Computed values

With DLPNO-CCSD(T)/CBS//B3LYP-D4 plus ωB97M-V/SMD solvation, we obtain for the cleavage of the Si–N bond of the silicon nitride cluster model Si(NH2)2(OH)-NHSiH3 by H3PO4 in aqueous solution (1 M etchant plus 3 more explicit water molecules, associative channel, second alternative to the lowest channel identified) (remark: this method missed its lab check; ωB97M-V's Si-N barriers are far below those from measured etch rates) a Gibbs energy barrier at 25 °C (largest rise from the reactants or any minimum reached first) of 70.3 kJ/mol.